{"compound": "Ga-Zn-O in the amorphous phase (Ga:Zn at. ratio 2:1)", "system": "O atom (bonded to 2 Ga and 2 Zn at 1.84 to 2.47 Å), melt-quench model no. 5, without defects", "method": "r²SCAN with semicore states", "remark": "such values missed their lab check; a learned potential made the glass", "quadrupole coupling C_Q of ¹⁷O [MHz]": 3.10}
{"compound": "amorphous 1:2:1 indium-gallium-zinc oxide", "system": "O atom (bonded to 3 Ga at 1.81 to 2.01 Å), melt-quench model no. 5, without defects", "method": "r²SCAN with semicore states", "remark": "such values missed their lab check; a learned potential made the glass", "quadrupole coupling C_Q of ¹⁷O [MHz]": 5.37}
{"compound": "amorphous 2:1:3 indium-gallium-zinc oxide", "system": "O atom (bonded to 2 In and 1 Zn; 3.98 Å from the defect) at an O vacancy holding one H (charge +1; as H on metal; the missing O was bonded to 2 In and 2 Zn; nearest metals Zn at 2.0 Å, In at 2.1 Å, In at 2.4 Å, Zn at 2.5 Å and Zn at 3.5 Å)", "method": "LAK on r²SCAN geometries", "remark": "such values missed their lab check; a learned potential made the glass", "quadrupole coupling C_Q of ¹⁷O [MHz]": 3.93}
{"compound": "amorphous In-Ga oxide (In:Ga = 3:1)", "system": "O atom (bonded to 2 In and 1 Ga; 3.58 Å from the defect) at an O vacancy holding one H (charge +1; as H on metal; the missing O was bonded to 4 In; nearest metals In at 1.9 Å, In at 2.3 Å, In at 2.6 Å, In at 2.8 Å and In at 3.3 Å)", "method": "HSE06 on r²SCAN geometries", "remark": "such values missed their lab check; a learned potential made the glass", "quadrupole coupling C_Q of ¹⁷O [MHz]": 5.80}
{"compound": "In-Ga-O in the amorphous phase (In:Ga at. ratio 1:2)", "system": "O atom (bonded to 2 In and 2 Ga at 1.85 to 2.37 Å), melt-quench model no. 3, without defects", "method": "LAK on r²SCAN geometries", "remark": "such values missed their lab check; a learned potential made the glass; the sign means little, as η is near 1", "quadrupole coupling C_Q of ¹⁷O [MHz]": 1.63}
{"compound": "amorphous In-Ga oxide (In:Ga = 2:1)", "system": "O atom (bonded to 2 In and 1 Ga at 1.82 to 2.22 Å), defect-free, quenched sample 4", "method": "LAK on r²SCAN geometries", "remark": "such values missed their lab check; a learned potential made the glass; the sign means little, as η is near 1", "quadrupole coupling C_Q of ¹⁷O [MHz]": -5.70}
{"compound": "In-Zn-O in the amorphous phase (In:Zn at. ratio 5:1)", "system": "O atom (bonded to 3 In; to 4 In without the defect; 1.37 Å from the defect) at interstitial H (charge -1; as a hydroxyl; nearest metals Zn at 2.4 Å, In at 2.6 Å, In at 2.6 Å, In at 2.7 Å and In at 2.9 Å)", "method": "DFT-r2SCAN", "remark": "such values missed their lab check; a learned potential made the glass; metals trap two of the electrons, and in HSE06 such forms are almost never as stable as charge +1; includes a lasting rearrangement of the glass", "quadrupole coupling C_Q of ¹⁷O [MHz]": 3.60, "field-gradient asymmetry η": 0.57}
{"compound": "amorphous 2:3:1 indium-gallium-zinc oxide", "system": "O atom (bonded to 3 Ga; to 1 In and 3 Ga without the defect; 3.48 Å from the defect) at an O vacancy holding one H (charge +1; as H on metal; the missing O was bonded to 1 In, 2 Ga and 1 Zn; nearest metals Ga at 2.0 Å, Zn at 2.1 Å, In at 2.3 Å, Ga at 2.4 Å and Ga at 3.4 Å)", "method": "HSE06 on r²SCAN geometries", "remark": "such values missed their lab check; a learned potential made the glass; includes a lasting rearrangement of the glass", "quadrupole coupling C_Q of ¹⁷O [MHz]": 4.01}
{"compound": "Ga-Zn-O in the amorphous phase (Ga:Zn at. ratio 1:1)", "system": "O atom (bonded to 4 Zn; 2.91 Å from the defect) at an O vacancy (charge 0; the missing O was bonded to 1 Ga and 3 Zn; nearest metals Zn at 1.6 Å, Ga at 1.6 Å, Zn at 1.8 Å, Ga at 3.0 Å and Zn at 3.0 Å)", "method": "HSE06 on r²SCAN geometries", "remark": "such values missed their lab check; a learned potential made the glass", "quadrupole coupling C_Q of ¹⁷O [MHz]": 3.23}
{"compound": "amorphous 1:3:6 indium-gallium-zinc oxide", "system": "O atom (bonded to 3 In and 1 Zn; 3.44 Å from the defect) at interstitial H (charge +1; as a hydroxyl; nearest metals Ga at 2.5 Å, Zn at 2.6 Å, In at 3.0 Å, Zn at 3.0 Å and Zn at 3.1 Å)", "method": "LAK on r²SCAN geometries", "remark": "such values missed their lab check; a learned potential made the glass", "quadrupole coupling C_Q of ¹⁷O [MHz]": -2.57}
{"compound": "Ga-Zn-O in the amorphous phase (Ga:Zn at. ratio 5:1)", "system": "O atom (bonded to 3 Ga; 3.73 Å from the defect) at interstitial H (charge -1; as a hydroxyl; nearest metals Ga at 2.3 Å, Ga at 2.5 Å, Ga at 2.6 Å, Zn at 2.7 Å and Ga at 2.9 Å)", "method": "HSE06 on r²SCAN geometries", "remark": "such values missed their lab check; a learned potential made the glass; metals trap two of the electrons", "quadrupole coupling C_Q of ¹⁷O [MHz]": 5.74}
{"compound": "amorphous form of InGaZnO4", "system": "O atom (bonded to 1 In, 1 Ga and 1 Zn; 3.44 Å from the defect) at an O vacancy holding one H (charge -1; as H on metal; the missing O was bonded to 3 In; nearest metals In at 1.7 Å, In at 1.8 Å, In at 2.2 Å, Zn at 3.1 Å and In at 3.2 Å)", "method": "DFT-r2SCAN", "remark": "such values missed their lab check; a learned potential made the glass; it may ionize in a larger cell; metals trap two of the electrons, and in HSE06 such forms are almost never as stable as charge +1", "quadrupole coupling C_Q of ¹⁷O [MHz]": 4.80, "field-gradient asymmetry η": 0.88}
{"compound": "amorphous 1:4:1 indium-gallium-zinc oxide", "system": "O atom (bonded to 2 Ga and 2 Zn; to 3 Ga without the defect; 1.74 Å from the defect) at an O vacancy (charge +2; the missing O was bonded to 1 In, 1 Ga and 1 Zn; nearest metals Ga at 2.0 Å, Zn at 2.3 Å, In at 2.8 Å, Ga at 3.1 Å and Zn at 3.1 Å)", "method": "HSE06 on r²SCAN geometries", "remark": "such values missed their lab check; a learned potential made the glass; includes a lasting rearrangement of the glass; the sign means little, as η is near 1", "quadrupole coupling C_Q of ¹⁷O [MHz]": 3.00}
{"compound": "amorphous In-Ga oxide (In:Ga = 1:5)", "system": "O atom (bonded to 1 In and 2 Ga; 3.69 Å from the defect) at an O vacancy (charge +2; the missing O was bonded to 1 In and 2 Ga; nearest metals Ga at 2.1 Å, In at 2.3 Å, Ga at 3.1 Å, Ga at 3.5 Å and In at 3.6 Å)", "method": "LAK on r²SCAN geometries", "remark": "such values missed their lab check; a learned potential made the glass", "quadrupole coupling C_Q of ¹⁷O [MHz]": 5.64}
{"compound": "In-Zn-O in the amorphous phase (In:Zn at. ratio 1:3)", "system": "O atom (bonded to 1 In and 2 Zn; 3.08 Å from the defect) at an O vacancy holding two H (charge 0; as two H on metals; the missing O was bonded to 4 Zn; nearest metals Zn at 1.7 Å, Zn at 2.0 Å, Zn at 2.5 Å, Zn at 3.1 Å and Zn at 3.4 Å)", "method": "HSE06 on r²SCAN geometries", "remark": "such values missed their lab check; a learned potential made the glass; includes a lasting rearrangement of the glass", "quadrupole coupling C_Q of ¹⁷O [MHz]": 5.72}
{"compound": "amorphous 3:2:1 indium-gallium-zinc oxide", "system": "O atom (bonded to 1 In, 1 Ga and 2 Zn at 1.87 to 2.10 Å), melt-quench model no. 8, without defects", "method": "LAK on r²SCAN geometries", "remark": "such values missed their lab check; a learned potential made the glass", "quadrupole coupling C_Q of ¹⁷O [MHz]": 1.26}
{"compound": "In-Ga-O in the amorphous phase (In:Ga at. ratio 1:1)", "system": "O atom (bonded to 4 In; 3.45 Å from the defect) at interstitial H (charge +1; as a hydroxyl; nearest metals In at 2.5 Å, In at 2.6 Å, In at 2.7 Å, Ga at 2.8 Å and Ga at 2.8 Å)", "method": "LAK on r²SCAN geometries", "remark": "such values missed their lab check; a learned potential made the glass; includes a lasting rearrangement of the glass; the sign means little, as η is near 1", "quadrupole coupling C_Q of ¹⁷O [MHz]": -2.55}
{"compound": "In-Zn-O in the amorphous phase (In:Zn at. ratio 2:1)", "system": "O atom (bonded to 2 In and 2 Zn; 2.95 Å from the defect) at interstitial H (charge -1; as H on metal; nearest metals Zn at 1.6 Å, Zn at 2.4 Å, In at 2.7 Å, In at 3.3 Å and In at 3.4 Å)", "method": "DFT-r2SCAN", "remark": "such values missed their lab check; a learned potential made the glass; usually not the lowest form at this charge", "quadrupole coupling C_Q of ¹⁷O [MHz]": -2.15, "field-gradient asymmetry η": 0.80}
{"compound": "Ga-Zn-O in the amorphous phase (Ga:Zn at. ratio 1:2)", "system": "O atom (bonded to 1 Ga and 2 Zn at 1.84 to 1.94 Å) (the higher in coupling of 2 such), melt-quench model no. 5, without defects", "method": "LAK on r²SCAN geometries", "remark": "such values missed their lab check; a learned potential made the glass", "quadrupole coupling C_Q of ¹⁷O [MHz]": 5.09}
{"compound": "amorphous 4:1:1 indium-gallium-zinc oxide", "system": "O atom (bonded to 4 In; 3.96 Å from the defect) at interstitial H (charge -1; as a hydroxyl; nearest metals In at 2.6 Å, In at 2.7 Å, In at 2.7 Å, In at 2.7 Å and In at 2.7 Å)", "method": "LAK on r²SCAN geometries", "remark": "such values missed their lab check; a learned potential made the glass; the structure isn't a minimum in HSE06; it may ionize in a larger cell; metals trap two of the electrons, and in HSE06 such forms are almost never as stable as charge +1; the sign means little, as η is near 1", "quadrupole coupling C_Q of ¹⁷O [MHz]": 2.63}
{"compound": "amorphous form of Ga2O3", "system": "O atom (bonded to 3 Ga; 2.72 Å from the defect) at an O vacancy with one H 2.3 Å away (charge -1; as H on metal; the missing O was bonded to 3 Ga; the metals nearest to the vacant site are Ga at 1.0 Å, Ga at 1.7 Å, Ga at 3.0 Å, Ga at 3.5 Å and Ga at 3.6 Å)", "method": "HSE06 on r²SCAN geometries", "remark": "such values missed their lab check; a learned potential made the glass; metals trap two of the electrons; includes a lasting rearrangement of the glass", "quadrupole coupling C_Q of ¹⁷O [MHz]": 6.00}
{"compound": "amorphous 1:1:4 indium-gallium-zinc oxide", "system": "O atom (bonded to 4 Zn; 3.94 Å from the defect) at interstitial H (charge -1; as a hydroxyl; nearest metals Zn at 2.3 Å, Zn at 2.7 Å, Zn at 2.7 Å, Ga at 2.8 Å and In at 2.8 Å)", "method": "LAK on r²SCAN geometries", "remark": "such values missed their lab check; a learned potential made the glass; metals trap two of the electrons, and in HSE06 such forms are almost never as stable as charge +1; includes a lasting rearrangement of the glass", "quadrupole coupling C_Q of ¹⁷O [MHz]": -1.04}
{"compound": "amorphous 3:1:1 indium-gallium-zinc oxide", "system": "O atom (bonded to 3 In at 2.07 to 2.10 Å), melt-quench model no. 5, without defects", "method": "r²SCAN with semicore states", "remark": "such values missed their lab check; a learned potential made the glass", "quadrupole coupling C_Q of ¹⁷O [MHz]": 3.90}
{"compound": "amorphous form of In2O3", "system": "O atom (bonded to 4 In; 3.41 Å from the defect) at an O vacancy with one H 2.5 Å away (charge -1; as H on metal; the missing O was bonded to 3 In; the metals nearest to the vacant site are In at 1.7 Å, In at 2.0 Å, In at 2.5 Å, In at 3.3 Å and In at 4.0 Å)", "method": "LAK on r²SCAN geometries", "remark": "such values missed their lab check; a learned potential made the glass; it may ionize in a larger cell; metals trap two of the electrons, and in HSE06 such forms are almost never as stable as charge +1", "quadrupole coupling C_Q of ¹⁷O [MHz]": -1.32}